Calculated properties

Cs$_{2}$KOI in P4/mmm, #123
functional: HSE06
ρ: 3.949 g/cm^3
average nearest-neighbor distance ⟨d$_{NN}$⟩: 3.053 Å
unit cell dimension a: 5.944 Å
unit cell dimension c: 5.330 Å
mean separation ⟨d⟩ between potassium and its 2 closest neighbors: 2.665 Å
mean separation ⟨d⟩ between cesium and its 2 closest neighbors: 2.972 Å

Sc$_{3}$VO$_{6}$ in R3, #146
functional: r²SCAN
ρ: 4.164 g/cm^3
average nearest-neighbor distance ⟨d$_{NN}$⟩: 2.035 Å
unit cell dimension a: 5.263 Å
unit cell dimension c: 14.06 Å
mean separation ⟨d⟩ between vanadium and its 6 closest neighbors: 2.034 Å
mean separation ⟨d⟩ between scandium and its 6 closest neighbors: 2.124 Å

AcLuTe$_{3}$ in Cmcm, #63
functional: HSE06
ρ: 7.580 g/cm^3
average nearest-neighbor distance ⟨d$_{NN}$⟩: 3.060 Å
unit cell dimension a: 4.430 Å
unit-cell parameter b: 14.22 Å
unit cell dimension c: 10.91 Å
mean separation ⟨d⟩ between tellurium and its 2 closest neighbors: 3.020 Å

Nb$_{5}$Pt in Cmmm, #65
functional: PBEsol
ρ: 10.74 g/cm^3
average nearest-neighbor distance ⟨d$_{NN}$⟩: 2.772 Å
unit cell dimension a: 4.579 Å
unit-cell parameter b: 13.44 Å
unit cell dimension c: 3.312 Å
d$_{avg}$ (Nb site to first-shell neighbours): 2.969 Å

HfTi$_{3}$Se$_{8}$ in P1, #1
functional: r²SCAN
ρ: 6.100 g/cm^3
average nearest-neighbor distance ⟨d$_{NN}$⟩: 2.548 Å
unit cell dimension a: 6.273 Å
unit-cell parameter b: 6.422 Å
unit cell dimension c: 6.529 Å
mean separation ⟨d⟩ between hafnium and its 7 closest neighbors: 2.707 Å

CaZnO2 in Cmcm
functional: r²SCAN
ρ: 4.623 g/cm^3
average nearest-neighbor distance ⟨d$_{NN}$⟩: 2.058 Å
unit cell dimension a: 3.188 Å
unit-cell parameter b: 10.91 Å
unit cell dimension c: 5.675 Å
mean bond length between the Ca site and its 6 nearest neighbours: 2.425 Å

AuIn2 in Fm-3m, +0.75% uniaxial strain along [110]
functional: r²SCAN
ρ: 9.959 g/cm^3
average nearest-neighbor distance ⟨d$_{NN}$⟩: 2.845 Å
minimum first-shell distance around Au: 2.845 Å
distance from gold to the furthest atom in its first coordination sphere: 2.851 Å
average transverse strain: -0.334 %
measured: unstrained AuIn2 (Fm-3m): density = 10.3 g/cm³

CaMg$_{2}$H$_{6}$ in P4/mmm, #123
functional: HSE06
ρ: 1.482 g/cm^3
average nearest-neighbor distance ⟨d$_{NN}$⟩: 1.955 Å
unit cell dimension a: 3.691 Å
unit cell dimension c: 7.794 Å
mean bond length between the Ca site and its 12 nearest neighbours: 2.487 Å

AgSbO$_{3}$ in C2/m, #12
functional: r²SCAN
ρ: 6.526 g/cm^3
average nearest-neighbor distance ⟨d$_{NN}$⟩: 2.064 Å
unit cell dimension a: 5.392 Å
unit-cell parameter b: 9.199 Å
unit cell dimension c: 6.246 Å
mean bond length between the Sb site and its 6 nearest neighbours: 2.002 Å

Cd3Al3Sb3S2O in Cm
functional: r²SCAN
ρ: 4.676 g/cm^3
average nearest-neighbor distance ⟨d$_{NN}$⟩: 2.299 Å
unit cell dimension a: 7.297 Å
unit-cell parameter b: 12.67 Å
unit cell dimension c: 7.054 Å
conventional unit cell angle β: 109.9 deg

CsYSe$_{2}$ in R-3m, #166
functional: r²SCAN
ρ: 4.830 g/cm^3
average nearest-neighbor distance ⟨d$_{NN}$⟩: 3.074 Å
unit cell dimension a: 4.246 Å
unit cell dimension c: 25.09 Å
mean bond length between the Y site and its 6 nearest neighbours: 2.900 Å

InAu$_{2}$ZnGa in P3m1, #156
functional: PBEsol
ρ: 10.91 g/cm^3
average nearest-neighbor distance ⟨d$_{NN}$⟩: 2.637 Å
unit cell dimension a: 4.303 Å
unit cell dimension c: 6.111 Å
mean bond length between the In site and its 6 nearest neighbours: 2.839 Å

Bi$_{2}$SnO$_{5}$ in Cmc2$_{1}$, #36
functional: PBEsol
ρ: 8.235 g/cm^3
average nearest-neighbor distance ⟨d$_{NN}$⟩: 2.065 Å
unit cell dimension a: 16.47 Å
unit-cell parameter b: 5.552 Å
unit cell dimension c: 5.438 Å
mean bond length between the Sn site and its 4 nearest neighbours: 1.970 Å

PtSn$_{2}$Se$_{6}$ in R-3, #148
functional: rVV10
ρ: 6.610 g/cm^3
average nearest-neighbor distance ⟨d$_{NN}$⟩: 2.618 Å
unit cell dimension a: 6.747 Å
unit cell dimension c: 17.33 Å
mean bond length between the Pt site and its 6 nearest neighbours: 2.570 Å

AlIn$_{3}$P$_{2}$Sb$_{2}$ in Cm, #8
functional: HSE06
ρ: 4.948 g/cm^3
average nearest-neighbor distance ⟨d$_{NN}$⟩: 2.553 Å
unit cell dimension a: 14.26 Å
unit-cell parameter b: 4.306 Å
unit cell dimension c: 7.521 Å
conventional unit cell angle β: 100.3 deg

InGa$_{3}$Al$_{3}$P$_{7}$ in R3m, #160
functional: r²SCAN
ρ: 3.488 g/cm^3
average nearest-neighbor distance ⟨d$_{NN}$⟩: 2.375 Å
unit cell dimension a: 3.907 Å
unit cell dimension c: 67.16 Å
mean bond length between the P site and its 4 nearest neighbours: 2.396 Å